Computed values

| Compound | Symmetry | Case | Functional | Remark | Result |
|---|---|---|---|---|---|
| ordered In₀.₇₅Ga₀.₂₅Se | Pmm2 | Hg_Ga defect, 1/4 substitution | MACE-MPA-0+D3(BJ) (machine-learned potential) | - | substitutional energy 0.89 eV |
| K₂SbBr₅(100) | C2 | 11.8 Å thick layer | DFT-HSE06 | doubtful: it includes the strain energy of another functional's geometry | surface energy σ 0.14 J m⁻² |
| MgV3O4F4 | Pm | neutral V vacancy (next to 6 O), 24-atom cell, from the pure elements | DFT-r2SCAN | - | defect formation energy 4.58 eV |
| Ca₃Ga₂Ge₄ | C2/m | - | rev-vdW-DF2 | - | DOS near EF (about ±0.4 eV) 0.222 states/eV per atom |
| Pt₄Co₃NiGa₄ | P1̄ | - | DFT-r2SCAN | - | formation enthalpy -0.40 eV per atom |
| ScZrZn₂ | - | (010)-oriented film, approximately 14 Å thick, {110} in cubic notation | DFT-HSE06 | - | theoretical energy gap 0.00 eV |
| VPd₅(010) | Cmmm | 5.7 Å thick layer | PBEsol+SOC | - | net magnetic moment μ 0.10 μ_B/atom |
| LaTlSeTe(112̄0) | R3m | 11.2 Å thick layer | HSE12s+SOC | - | theoretical energy gap 1.46 eV |
| ordered BeS₀.₅Se₀.₅ | P4̄m2 | As_S defect, 1/16 substitution | r²SCAN+D4 | - | substitutional energy 3.43 eV |
| Rh₇Al₃(100) | C2/m | 12.8 Å thick layer | DFT-r2SCAN | - | average distance from each atom to its closest neighbor 2.506 Å; slab thickness d between the centres of the outermost atoms 11.24 Å; smallest interatomic separation 2.466 Å |
| Zr3Pd2Al | P4/mmm | Hf substituting for Zr (next to 4 Al, 4 Pd and 4 Zr), 1 in 12 | DFT (LDA) | - | DOS near EF (about ±0.4 eV) 0.902 states/eV per atom |
| Ta₃Mo₃C₄ | P4mm | - | optPBE-vdW | - | DOS near EF (about ±0.4 eV) 0.527 states/eV per atom |
| Co₂NiCuAl₄ | Pmm2 | Pd_Co defect (site 2 of 2), 1/8 substitution | N12 | - | DOS near EF (about ±0.4 eV) 0.416 states/eV per atom |
| Ti2Si3 | P63/mmc | W substituting for Ti, 1 in 16 | PET-OMat-S (machine-learned potential) | - | substitutional energy 1.06 eV |
| Nb₂Ru₆B | Fm3̄m | - | PET-OMat-S (machine-learned potential) | - | longitudinal sound velocity vl (polycrystalline) 6.367 km/s; transverse sound velocity vt of the polycrystalline aggregate 3.408 km/s; θD from elastic constants 470.5 K |
| MgZn₅S₂Se₄ | Cm | - | DFT-r2SCAN | - | electron effective mass m* 0.16 m₀ |
| Sc₄TiN₄(100) | I4/m | 7.0 Å thick layer | WC | doubtful: it includes the strain energy of another functional's geometry | surface energy σ 2.07 J m⁻² |
| CaHgBr₂ | R3̄m | - | DFT-r2SCAN | doubtful | electron effective mass m* 0.52 m₀ |
| IrCo₃Ni₂(112̄0) | P3m1 | 6.4 Å thick layer | DFT-HSE06 | - | DOS near EF (about ±0.2 eV) 0.229 states/eV per atom; degree of spin polarisation around EF 20.80 % |
| KNaZnO₂ | C2/c | - | DFT-HSE06 | - | lattice parameter a 7.010 Å; b-axis length 9.690 Å; lattice parameter c 5.521 Å; crystallographic density Dx 3.499 g cm⁻³; average distance from each atom to its closest neighbor 2.189 Å; interaxial angle β in the conventional cell 126.2 ° |
| MgAu₅Cu₄ | P4/mmm | V_Mg⁰ defect, supercell size: 40 atoms | DFT-r2SCAN | - | DOS near EF (about ±0.4 eV) 0.284 states/eV per atom |
| Cd₂HgSe₂Te | Imm2 | - | mBEEF | doubtful: it includes the strain energy of another functional's geometry | formation enthalpy -0.50 eV per atom |
| zirconium monosulfide (ZrS) | P4/nmm | - | HSEsol | - | DOS near EF (about ±0.4 eV) 0.471 states/eV per atom |
| Rh₂Pd₇ | P3̄1m | - | rev-vdW-DF2 | - | DOS near EF (about ±0.4 eV) 1.762 states/eV per atom |
| CaScB₄ | P6/mmm | - | DFT (LDA) | - | DOS near EF (about ±0.4 eV) 0.257 states/eV per atom |
| TiFeIrGa(110) | F4̄3m | 8.4 Å thick layer | DFT-PBEsol | - | net magnetic moment μ 0.18 μ_B/atom |
| Sn2TiPtS4Te4 | Cm | - | optPBE-vdW | - | formation enthalpy -0.49 eV per atom |
| NbVW₂ | F4̄3m | Nb_W⁰ defect (next to 4 V and 4 W), supercell size: 32 atoms | DFT-HSE06 | - | DOS near EF (about ±0.4 eV) 0.783 states/eV per atom |
| Cd₂Hg₃Zn₂Te₇ | Cm | Bi_Te defect (site 3 of 7), 1/21 substitution | AM05 | doubtful: it includes the strain energy of another functional's geometry | substitutional energy 1.50 eV |
| Ca₃Cu₃Zn₈ | C2/m | V_Cu⁰ defect (4-fold site), 28 atoms per supercell, pure elements as reference | optB88-vdW | doubtful: it includes the strain energy of another functional's geometry | defect formation energy 0.85 eV |
| K₂N₂Cl | C2/m | - | DFT-HSE06 | doubtful: it includes the strain energy of another functional's geometry | formation enthalpy -0.78 eV per atom |
| LaPd3In2 | P63/mmc | - | rev-vdW-DF2 | - | DOS near EF (about ±0.4 eV) 0.551 states/eV per atom |